Calculations on C₂₁H₁₆OS (P1̄) with r2SCAN+rVV10 yield a magnitude of the S quadrupole coupling constant of 45.1 MHz and a S NQR frequency ν_NQR (highest line) of 24.1 MHz.
With r²SCAN, we obtain for CaPtSi₂Zn (I4̄m2) a C11 of 185 GPa, a C12 of 50.6 GPa, a C13 of 82.9 GPa, a C33 of 211 GPa, a C44 of 63.0 GPa and a C66 of 35.3 GPa.
Calculations on C₂₄H₃₂I₆N₄Pb (P1̄) with r2SCAN+rVV10 yield an average Bader volume per N atom of 11.5 Å³, an average Bader volume per H atom of 5.3 Å³, an average Bader volume per Pb atom of 26.2 Å³, an average Bader volume per C atom of 10.8 Å³ and an average Bader volume per I atom of 50.0 Å³.
Calculations on BiGaIn (P2₁/m) with r2SCAN+rVV10 yield a calculated electronic band gap of 0.0 eV.
With r²SCAN, we obtain for Ag₄AuY₅ (P4/mmm) a width of the energy range where the principal components of Re ε differ in sign of 0.00 eV and an absorptive part ε2 of the interband dielectric function averaged from 800 to 2500 nm of 28.
With r²SCAN, we obtain for NSc₄Sn₂ (I4/mmm) a distance between the nearest scandium and nitrogen atoms of 2.19 angstrom and a distance between the nearest scandium and tin atoms of 3.01 angstrom.
Calculations on Sn₂TaTi₅ (I4/mmm) with r²SCAN yield an interband ε2 at 3 eV of 17 and an interband ε2 at 5 eV of 12.
With r²SCAN, we obtain for CuSc₆Zn₅ (Cmmm) a mean Bader charge on scandium atoms of 1.46 e, a mean Bader charge on copper atoms of -1.60 e and a mean Bader charge on zinc atoms of -1.43 e.
Calculations on NiTi₄Zn (P4/mmm) with r²SCAN yield a bulk modulus K of 135 GPa.
With r2SCAN+U, we obtain for Ca8Fe5W3O24 (P-1) a C11 of 269 GPa, a C12 of 111 GPa, a C13 of 107 GPa, a C22 of 268 GPa, a C23 of 111 GPa and a C33 of 284 GPa.
Calculations on BeCl₅Rb₃ (I4/mcm) with r2SCAN+rVV10 yield a mean Bader charge on rubidium atoms of 0.87 e, a mean Bader charge on beryllium atoms of 1.72 e and a mean Bader charge on chlorine atoms of -0.86 e.
Calculations on AlLa₂Pd₂ (C2/c) with r²SCAN yield a rigidity modulus of 25.3 GPa, a modulus of elasticity in tension of 68.7 GPa, a Poisson ratio of 0.36, a density ρ of 7.40 g/cc, a bulk modulus of 79.5 GPa and a universal anisotropic index of 0.15.
Calculations on CaInPd₆ (P6̄m2) with r²SCAN yield a mean Bader charge on calcium atoms of 1.32 e, a mean Bader charge on palladium atoms of -0.35 e and a mean Bader charge on indium atoms of 0.80 e.
With r2SCAN+U shifted to the HSE06 gap, we obtain for Ni3CoF8 (C222) a refractive index at 589 nm for light polarized along a of 1.51, a refractive index along the b axis at 589 nm of 1.53 and an index of refraction along c at a wavelength of 589 nm of 1.55.
Calculations on the 121Sb Mössbauer spectrum of CdSbS2Cl (Pnma) with r²SCAN yield a Sb Mössbauer isomer shift with respect to InSb of -6.54 mm/s, a Sb quadrupole coupling constant of 10.16 mm/s, a Sb-site Vzz of -23.2 ×10²¹ V/m² and an antimony electric field gradient (EFG) asymmetry parameter of 0.04.
With r²SCAN, we obtain for Cs3Rb4Au5O2 (Immm) a magnitude of the O quadrupole coupling constant of 6.61 MHz and an O NQR frequency ν_NQR (highest line) of 1.97 MHz.